Crystal & Symmetry & Theory & Shear modulus of elasticity [GPa] & E [GPa] & observed \\
\hline
anatase-type zirconia & - & r²SCAN & 40 & 111 & ZrO2 (phase not stated): shear modulus 95 GPa (ceramic, 298 K, dense, CaO-stabilised), Young's modulus 210 GPa (ceramic) \\
Pt$_5$NiCo$_3$ & I4mm & r²SCAN & 101 & 265 & - \\
ZnCu$_2$Zr & Fm$\bar{3}$m & r²SCAN & 50 & 134 & - \\
Mg$_2$Rb$_3$Cl$_7$ & I4/mmm & r2SCAN+rVV10 & 14 & 36 & - \\
PbFe$_7$(SO$_4$)$_8$(OH)$_7$·H$_2$O & P1 & r2SCAN+U+rVV10 & 35 & 88 & - \\
Ti3TaVO11 & P21/m & r2SCAN+rVV10 & 60 & 153 & - \\
TiAl$_2$Li$_2$Si$_3$O$_{12}$ & P1 & r²SCAN & 68 & 174 & - \\
Zn$_{18}$Ni$_3$Si$_{19}$P$_{40}$ & P1 & r²SCAN & 53 & 134 & - \\
VO(AsO$_4$) (vanadyl arsenate) & P4/n & r2SCAN+rVV10 & 48 & 109 & - \\
Bi$_2$O$_6$S & C2/c & r2SCAN+rVV10 & 44 & 116 & - \\
KB2C4N & P-1 & r2SCAN+rVV10 & 62 & 151 & - \\
TiO$_5$Se & P4/n & r2SCAN+U+rVV10 & 55 & 131 & - \\
YScSb & P4/nmm & r²SCAN & 47 & 116 & - \\
Ba2Fe2OSe2F2 & I4/mmm & r²SCAN & 36 & 92 & - \\
SbS & C2/c & r2SCAN+rVV10 & 6 & 15 & - \\
Ge$_3$Ir$_2$S$_3$ & R$\bar{3}$ & r²SCAN & 86 & 211 & - \\